Simulation summary

Q: What does HSE06 on r2SCAN geometries give for a Zn atom (bonded to 4 O; to 5 O without the defect; 3.79 Å from the defect) at an O vacancy holding one H (charge -1; as H on metal; the missing O was bonded to 2 In and 1 Zn; nearest metals Zn at 1.8 Å, In at 2.1 Å, In at 2.3 Å, In at 3.3 Å and In at 3.4 Å) in amorphous In-Ga-Zn oxide (In:Ga:Zn = 2:1:3) (remark: such values missed their lab check; a learned potential made the glass; metals trap two of the electrons, and in HSE06 such forms are almost never as stable as charge +1; includes a lasting rearrangement of the glass)?
A: The quadrupole coupling C_Q of ⁶⁷Zn is -25.3 MHz.

Q: What does scalar-relativistic LDA give for an isolated pair of neutral Ru and Os atoms (lowest electronic state found, relative to the separate atoms) (remark: not checked against measurements; lacks spin-orbit coupling, which matters here)?
A: The interaction energy (1.1 Å apart) is 135.2 eV, the interaction energy (1.2 Å apart) is 78.46 eV, the interaction energy (1.3 Å apart) is 43.65 eV, the interaction energy (1.4 Å apart) is 22.43 eV, the interaction energy (1.5 Å apart) is 9.645 eV and the interaction energy (1.6 Å apart) is 2.082 eV.

Task: estimate the DFT-PBEsol result for P21/c Hf₀.₅Zr₀.₅O₂ co-doped with 6.25% Gd and 6.25% Ga on the cation sublattice, charge-compensated by vacancies on 3.12% of O sites (zero stress, one Hf₁₄Zr₁₄Gd₂Ga₂O₆₂ special quasirandom structure (SQS)) (remark: not checked against measurements; 4f levels left out).
Answer: calculated band gap (counting any defect levels) 3.82 eV

Task: estimate the PBEsol on r2SCAN geometries result for interstitial Sb in amorphous Zr₆₁Ni₃₉ (largest-void insertion with ionic relaxation, mean of the per-site values) (remark: not checked against measurements; a learned potential made the glass).
Answer: solution energy (against bulk Sb) -1.17 eV and solution energy at the easiest hop's saddle (against bulk Sb) 0.10 eV

Q: What does r2SCAN ΔSCF give for the nearest metal to an H on metal at an O vacancy holding one H (charge -1; with two electrons trapped on metals) in a-InGaZnO₄ obtained at a quenching rate of 270 K ps⁻¹ (remark: not checked against measurements; a learned potential made the glass; most sites may ionize in a larger cell; some sites aren't minima in HSE06; some sites include a lasting rearrangement of the glass; most sites are probably less stable than at charge +1)?
A: The scatter (1σ) of the core-level Ga 2p binding-energy shift (over 13 sites where that is Ga) is 0.22 eV.

Q: What does CCSD(T)//PBE0-D3(BJ) give for gaseous RhCl(PF3)2 (p = 10 Pa, p(N₂) = 100 Pa) (remark: not checked against measurements)?
A: The log10 of the equilibrium fraction of formula units that are monomers (100 °C) is -9.8, the log10 of the equilibrium fraction of formula units that are monomers (200 °C) is -6.2, the log10 of the equilibrium fraction of formula units that are monomers (300 °C) is -3.9 and the log10 of the equilibrium fraction of formula units that are monomers (400 °C) is -2.3.

Q: What does transition-state theory on HSE06-D3(BJ)//r2SCAN+rVV10 give for the reaction O-H* + Ru(EtCp)2 → O-Ru(EtCp)* + EtCpH (Ru(EtCp)2 = bis(ethylcyclopentadienyl)ruthenium) at a full inhibitor layer of trimethoxy(propyl)silane (bound by Si(nPr)(OMe)3 + H* → SiC5H13O2* + CH4O; 2.5 per nm²) on amorphous HfO₂ film surface with an areal OH density of 6.7/nm² (10 Pa gas pressure, 1.19 nm² cell) (remark: not checked against measurements; from a constrained structure, not a true saddle; one patch of a glass that a learned potential made; with estimated vibrations)?
A: The Arrhenius activation energy of the reaction from the adsorbed state (250 °C) is 4.99 eV, the log10 of the rate constant of the reaction from the adsorbed state in s⁻¹ (250 °C) is -35.6 and the log10 of the reaction probability per collision (250 °C) is -47.8.

Task: estimate the r2SCAN with half a core hole result for an O atom (neighbours Ga at 1.83 Å (which has 5 O), Ga at 1.83 Å (5 O), Ga at 1.95 Å (5 O)) in amorphous Ga2O3 (defect-free, quenched sample 1, 1 eV broadening, energy scale calibrated to ZnO's measured peak) (remark: such values missed their lab check; a learned potential made the glass).
Answer: onset of the O K-edge absorption (where the cross-section reaches 0.25 Mb) 533.27 eV, centroid of the O K-edge absorption (over 528 to 548 eV) 539.84 eV, peak energy of the O K-edge absorption (1st of 4 peaks) 535.5 eV, peak energy of the O K-edge absorption (2nd of 4 peaks) 537.1 eV, peak energy of the O K-edge absorption (3rd of 4 peaks) 540.3 eV and peak energy of the O K-edge absorption (4th of 4 peaks) 545.3 eV

Q: What does DFT-r2SCAN give for a Ga atom (bonded to 4 O; 3.74 Å from the defect) at interstitial H (charge -1; as H on metal; nearest metals Zn at 1.6 Å, In at 2.3 Å, In at 2.6 Å, Ga at 3.4 Å and In at 3.6 Å) in a-In–Ga–Zn–O with cation ratio In:Ga:Zn = 2:2:1 (remark: not checked against measurements; a learned potential made the glass; usually not the lowest form at this charge; without the cell's charged background, about 0.2 eV higher per unit of positive charge; with the core hole its sign may differ)?
A: The initial-state Ga 1s binding-energy shift (relative to its element's mean in the defect-free film) is -0.05 eV and the initial-state Ga 1s binding-energy shift (relative to the same atom without the defect) is 0.11 eV.

Q: What does r2SCAN+rVV10 give for t-HfO₂ (space group P42/nmc) co-doped with 12.5% Al and 6.25% Ce on cation sites plus 3.12% compensating V_O per O site (zero stress, one Hf₂₆Al₄Ce₂O₆₂ special quasirandom structure (SQS)) (remark: the tetragonal cell is distorted, and is tetragonal only on average)?
A: The mean Bader charge of Al is 2.58 e, the mean Bader charge of Hf is 2.73 e, the mean Bader charge of Ce is 2.42 e and the mean Bader charge of O is -1.39 e.

Task: estimate the HSE06 ΔSCF on r2SCAN+rVV10 geometries result for an N atom (in C12H33HfN4; bonded to H, 2 C and Hf; donating an H bond to O) of reacted Hf(NEtMe)4 (turned into C12H33HfN4 (with H from the slab, on O and Zr)) on hydroxyl-covered monoclinic ZrO₂(-111) with a bridging OH density of 4.5 × 10¹⁴ cm⁻² (coverage 0.75 × 10¹⁴ cm⁻²) (remark: not checked against measurements; other products may be lower).
Answer: core-level N 1s binding-energy shift (relative to N bonded to 2 C and Hf in gaseous Hf(NEtMe)4) 1.10 eV

Task: estimate the harmonic transition-state theory on r2SCAN+rVV10//rev-vdW-DF2 result for loss of one H atom from adsorbed CH₃NH to the surface, forming CH₃N* and H*, on Si-terminated CoSi₂(111) (remark: the same calculation in rev-vdW-DF2 missed its lab check on barriers).
Answer: log10 of the forward rate constant in s⁻¹ (200 °C) -1.5, log10 of the forward rate constant in s⁻¹ (300 °C) 1.1, log10 of the forward rate constant in s⁻¹ (400 °C) 3.0 and log10 of the backward rate constant in s⁻¹ (300 °C, per site at unit coverages) 6.0

Q: What does ωB97M-V//PBE0-D3(BJ) give for gaseous Ru(OAc)2?
A: The energy of the broken-symmetry singlet relative to the triplet is 33.0 kJ/mol.

Task: estimate the ωB97M-V//ωB97X-D3(BJ) result for the gas-phase dissociation AlMe3(CO)⁻ → AlMe2(CO) + CH3⁻ (remark: not checked against measurements).
Answer: dissociation energy at 0 K 3.56 eV

Task: estimate the r2SCAN molecular dynamics result for the recoil ejection of Cu from the surface of bare Cu(111) surface (recoil atom: outermost Cu, Cu–Cu bonds to surface: 9, direction: outward normal, recoil energy: 5.187 eV, cell area: 0.66 nm², temperature: 0 K, trajectories: 1) (remark: may be off, as the trajectory didn't conserve energy well).
Answer: magnetic moment within the Cu's atomic spheres (at 14.41 fs) 0.00 μB, magnetic moment within the Cu's atomic spheres (at 26.34 fs) 0.00 μB, magnetic moment within the Cu's atomic spheres (at 41.77 fs) 0.00 μB, magnetic moment within the Cu's atomic spheres (at 59.2 fs) 0.00 μB, magnetic moment within the Cu's atomic spheres (at 76.1 fs) 0.00 μB and magnetic moment within the Cu's atomic spheres (at 100.71 fs) 0.00 μB

Q: What does HSE06 on r2SCAN+rVV10 geometries give for tetragonal (P42/nmc) HfO2 with Ce on 3.12% of the cation sites (stress-free, one quasi-random Hf31CeO64 cell) (remark: not checked against measurements)?
A: The calculated band gap (counting any defect levels) is 4.33 eV.

Q: What does DFT-r2SCAN give for an In atom (bonded to 5 O and 1 H; to 6 O without the defect; 2.25 Å from the defect) at an O vacancy holding one H (charge +1; as H on metal; the missing O was bonded to 3 In and 1 Ga; nearest metals In at 2.2 Å, In at 2.2 Å, In at 2.3 Å, Ga at 2.4 Å and In at 3.1 Å) in a-In–Ga–Zn–O with cation ratio In:Ga:Zn = 4:1:1 (remark: such values missed their lab check, which had only other elements; a learned potential made the glass; the sign means little, as η is near 1)?
A: The quadrupole coupling C_Q of ¹¹⁵In is 128 MHz and the field-gradient asymmetry η is 0.98.

Task: estimate the ωB97M-V/C-PCM//B3LYP-D4 result for the wet-etch step in which HF in water breaks the Si-Ge bond of the SiGe cluster model SiH₂(OH)-GeH₃ (associative attack at 1 molar etchant, with 3 more water molecules included explicitly) (remark: this method missed its lab check; the change with temperature is unreliable; ωB97M-V's barriers for Ge and SiGe are far above those from measured etch rates).
Answer: log10 of the Eyring rate per bond in s⁻¹ (80 °C, 1 mol/L of etchant) 1.3

Q: What does transition-state theory on rev-vdW-DF2//r2SCAN+rVV10 give for (benzene)(1,3-cyclohexadiene)ruthenium adsorbed on a full inhibitor layer of acetylacetone (enol) (bound by Hacac → C5H7O2* + ½ H2; 2.5 per nm²), less one molecule per cell, on bare Ru(0001) (1.57 nm² cell, gas at 10 Pa) (remark: not checked against measurements; with estimated vibrations)?
A: The log10 of the equilibrium fractional coverage by the intact molecule, ignoring reactions (250 °C) is -7.4.

Task: estimate the r2SCAN-D4//ωB97X-D3(BJ) result for the gas-phase proton-transfer reaction Rh(CH₂CHCH₂)₃ + N₂H₄ → Rh(CH₂CHCH₂)₂(NH₂NH) + CH₃CHCH₂ (remark: the same calculation in ωB97M-V missed its lab check on activation energies).
Answer: activation enthalpy at 298 K (from separated reactants, singlet path) 34.4 kJ/mol

Q: What does DFT (LDA) give for wurtzite Al₀.₇₅Sc₀.₂₅N with 4.17% Lu on the cation sublattice (zero stress, one Al₃₄Sc₁₂Lu₂N₄₈ special quasirandom structure (SQS), single-domain) (remark: not checked against measurements)?
A: The elastic constant C11 is 314 GPa, the elastic constant C12 is 154 GPa, the elastic constant C13 is 137 GPa, the elastic constant C33 is 220 GPa and the elastic constant C44 is 100 GPa.

Q: What does PBEsol ΔSCF on r2SCAN+rVV10 geometries give for a C atom (in C4H10NSi; bonded to 3 H and C; one of 2 alike) of reacted SiH3(NEt2) (split into C4H10NSi (on Ir) and 3 × H (on Ir)) on bare Ir(111) (coverage 0.98 per nm²) (remark: not checked against measurements; other products may be lower; the hole is probably overscreened in this small cell; a charge-transfer final state, so the main line may lie higher)?
A: The core-level C 1s binding-energy shift (relative to C bonded to 3 H and C in gaseous SiH3(NEt2), after adding the adsorbate-free surface's work function) is -0.28 eV.

Q: What does RPBE//rev-vdW-DF2 give for Ti(CH₃C(CH₂)CH₃)F₃ on Al-terminated Al₃Ti(110) (remark: the same calculation in rev-vdW-DF2 missed its lab check)?
A: The formation energy (against Ti(s), CH4(g), HF(g) and H2(g)) is -1.21 eV.

Q: What does DFT-HSE06 give for interstitial-type O defect near the boundary of non-crystalline HfO₂ on non-crystalline InGaZn₄O₇ (within amorphous InGaZn₄O₇ at 7.1 Å from interface 1, bonding changes from 1 In + 1 O + 1 Zn at charge 0 to 1 Ga + 1 In + 1 Zn at charge -2) (remark: one site in one model; a metastable level; the glass itself may hold the carrier; the defect moves or rebonds away from this site; this method missed its lab check)?
A: The transition level above valence band of amorphous InGaZn4O7 (0/-1) is 2.14 eV, the transition level below conduction band of amorphous InGaZn4O7 (0/-1) is 0.34 eV, the transition level above valence band of amorphous HfO2 (0/-1) is 1.82 eV and the transition level below conduction band of amorphous HfO2 (0/-1) is 3.73 eV.